IrMgLi2(110) slab [#215], top layer a half layer of Li, then Li4Mg2Ir2 | DFT-r2SCAN | vacuum work function 3.26 eV